DFT results

GFN1-xTB (tight binding) predicts that WMo<sub>3</sub>Se<sub>8</sub> (P-6m2, no. 187) (remark: doubtful: it relaxed to a cell whose proportions differ from the given one's by over 8%) has a mean atomic volume of 19.7 Å3/atom.

DFT-PBEsol predicts that Pt5Al7 (Amm2) has a mean atomic volume of 14.9 Å3/atom.

DFT (r2SCAN) predicts that WRuCoSi<sub>3</sub> (Pmm2, no. 25) has a mean atomic volume of 14.6 Å3/atom.

hybrid DFT (HSE06) gives AgBC4N4 (P-43m) (-1.6% uniaxial strain along [001]) a mean atomic volume of 19.3 Å3/atom.

PET-OMAD-S (machine-learned potential) gives Zr4MoN5 (R-3m) a mean atomic volume of 11.4 Å3/atom.

DFT (r2SCAN) gives Ta<sub>2</sub>Ir<sub>5</sub>Co (Amm2, no. 38) a mean atomic volume of 14.5 Å3/atom.

HISS+SOC predicts that Ta4Ga3Al (Pmm2) has a mean atomic volume of 16.1 Å3/atom.

WC predicts that SrZn<sub>3</sub>Ga (I4mm, no. 107) ((110) plane strained biaxially by -0.75%) has a mean atomic volume of 18.8 Å3/atom.